Computed values

amorphous Al2O3 surface at a coverage of 7.2 OH per nm², surface O atom (bonded to 3 Al, and to In of the adsorbate; 1.7 Å below the adsorbate-free surface's top heavy atom) beside reacted InMe3 (split into C2H6In (on O) and CH3 (on Al)), coverage 0.90 per nm²
functional: r2SCAN ΔSCF on r2SCAN+rVV10 geometries
remark: its lab check passed, but had no case like this; one small patch, and a learned potential made the glass; the surface is metastable, as it has a lower form; other products may be lower
O 1s core-level binding energy (CLBE, from the surface's pre-adsorption vacuum level, aligned to one measured peak): 536.04 eV
XPS chemical shift of O 1s from the substrate component: 0.01 eV
O 1s CLS in the initial-state approximation, relative to the substrate peak: 0.30 eV
relaxation contribution to the O 1s chemical shift with respect to the substrate peak: -0.29 eV